Calculated properties

* TaSi2 [P6_222], B at a vacancy trap on the Ta sublattice, boron with 4 Si in its first coordination shell: r²SCAN (remark: rough, from a coarse k-mesh) Ω_rel 2.3 Å^3
* gaseous RhI, name: rhodium monoiodide: G0W0@ωB97X-D3(BJ)//ωB97X-D3(BJ) (remark: not checked against measurements) negative of the energy of occupied level 7 relative to vacuum, counted from the highest, degenerate levels grouped 10.9 eV, negative of the energy of occupied level 8 relative to vacuum, counted from the highest, degenerate levels grouped 11.1 eV, negative of the energy of occupied level 9 relative to vacuum, counted from the highest, degenerate levels grouped 11.7 eV, negative of the energy of occupied level 10 relative to vacuum, counted from the highest, degenerate levels grouped 11.8 eV, negative of the energy of occupied level 11 relative to vacuum, counted from the highest, degenerate levels grouped 19.8 eV
* a single Co adatom on one layer of pseudomorphic Rh on Ir(111): r2SCAN+rVV10 (remark: the added element's arrangement is assumed) adatom–Rh bond length (shortest) at the most stable site 2.42 Å, perpendicular height over the clean surface's highest atom, in the most favorable site 1.82 Å, net Bader charge at the lowest-energy adsorption site 0.37 e, size of the adatom's Hirshfeld spin moment at its lowest-energy binding site 2.34 μB, energy in the hcp hollow less that in the fcc hollow -0.036 eV
* aminated m-HfO2(001) (3.8 μ-NH2 nm⁻², 3.8 μ-OH nm⁻²), O atom (in C7H5CoO2; bonded to C, and to 2 Hf of the surface) of reacted CoCp(CO)2 (turned into C7H7CoNO2 (with NH2 from the slab, on Hf)), surface concentration Γ = 0.95 nm⁻²: HSE06 ΔSCF on r2SCAN+rVV10 geometries (remark: its lab check passed, but had no case like this; the surface is metastable, as it has a lower form; other products may be lower; less sure, as electrons probably drifted into a level that the hole pulls down) BE(O 1s) relative to E_vac of the surface prior to adsorption (single-line experimental calibration) 536.35 eV, XPS chemical shift of O 1s from the substrate component 1.65 eV
* amorphous SiO2 with 4.1 F per nm², ligand transfer F* + Ga(NMe2)3 → NMe2* + GaF(NMe2)2, which hands NMe2 to a top Si atom (originally bonded to 3 O and 1 F), 1.45 nm² cell: ωB97M-V//r2SCAN+rVV10 (remark: r2SCAN+rVV10 missed its lab check on barriers; a lower path may exist; one patch of a glass that a learned potential made; other bonds change too; the saddle may be that of another motion; the surface is metastable, as it has a lower form) overall activation barrier including product desorption (maximum energy increase from any state to a subsequent one) 1.27 eV
* rutile GeO2, (Ga_Ge–V_O) defect complex, charge 0, spin 1/2, about Cs symmetry, nucleus: Ga with 5 O at 1.86 to 1.95 Å, part of the defect, 2.95 Å from the atom with the most spin: HSE (remark: this charge is never the stable one; the isotropic part lacks core polarization) ⁶⁹Ga principal hyperfine coupling constant (smallest in magnitude) 147 MHz, middle principal value of A(⁶⁹Ga) by magnitude 147 MHz, ⁶⁹Ga A-tensor eigenvalue of largest magnitude 175 MHz
* HCOOH(ads) → COOH(ads) + H(ads) on Ru(0001) with 0.6 nm⁻² of preadsorbed para-cymene, 1.59 nm² cell, cymene: p-cymene: harmonic transition-state theory on RPBE//rev-vdW-DF2 (remark: any barrier to entering the layer is left out) log₁₀ of the reaction probability per gas-surface collision at 300 °C, without blocking by the layer -7.1
* (110) face of rutile TiO2 without adsorbates, etch step *OH + *OH → *O + H2O(g) (H2O forming from OH and a neighbouring OH; once the site has reacted with 2 HCl), 1.15 nm² supercell: transition-state theory on HSE06-D3(BJ)//r2SCAN+rVV10 (remark: not checked against measurements; sensitive to the slab's thickness; the initial surface may have a lower form; the products lie above the transition state) lg(k/s⁻¹) for passage over the barrier at 25 °C -11.5, lg(k/s⁻¹) for passage over the barrier at 250 °C -1.0, lg(k/s⁻¹) for passage over the barrier at 600 °C 4.6
* ZnTe (space group F-43m) doped with 2.8×10²⁰ cm⁻³ Br occupying 1.56% of the Te sublattice, neutral dopants in a periodic supercell, lattice constants fixed at the undoped r2SCAN+rVV10 values, without SOC: r²SCAN (remark: not checked against measurements; the sampled k-points may miss some valleys) EF − E_CBM of the pure host at equal electron concentration with a homogeneous compensating background charge 0.485 eV
* Ta2AlC [P6_3/mmc], B at a vacancy trap on the Al sublattice, 4 Al and 6 Ta around B, counting Al vacancy formation relative to pure Al, B chemical potential set by its α-rhombohedral phase: PBEsol on rescaled r2SCAN geometries (remark: not checked against measurements) solution energy without ZPE correction 2.55 eV
* zircon (ZrSiO4), (P_Si–H_i) defect complex, charge -1, spin 1/2, about C1 symmetry, nucleus: O with 1 Si at 1.61 Å and 2 Zr at 2.19 to 2.23 Å, 2.23 Å from the atom with the most spin: HSE (remark: this charge is never the stable one) isotropic ¹⁷O HFCC 6.14 MHz, anisotropic part b of the ¹⁷O hyperfine interaction (A∥ = a_iso + 2b) -1.69 MHz, atomic spin population (Voronoi partitioning) 0.041 electrons, s-orbital spin population in the atom's PAW sphere -0.001 electrons, p-projected spin magnetization within the atom's PAW sphere 0.001 electrons
* hafnium silicate model compound SiF3-OHf(OH)3 undergoing H3PO4-facilitated Si–O hydrolysis in water, 3 additional explicit water molecules, 1 M etchant, associative mechanism: ωB97M-V/SMD//B3LYP-D4 (remark: this method missed its lab check; the metal has fewer neighbors than in many solids, so may react far more easily than its film; the metal may hold too few waters; forms with a further bridge, which can be much lower, were left out) contribution of the gas-phase electronic energy to Δ‡G at T = 25 °C 0.3 kJ mol⁻¹, ΔΔG‡_solv (continuum model, 25 °C) 48.6 kJ mol⁻¹, ΔZPVE term in ΔG‡ (25 °C) -3.6 kJ mol⁻¹, thermal enthalpy correction to ΔG‡ (excluding ZPE) at 25 °C -5.1 kJ mol⁻¹, entropic contribution (−TΔS‡) to the Gibbs free energy of activation at 25 °C 11.3 kJ mol⁻¹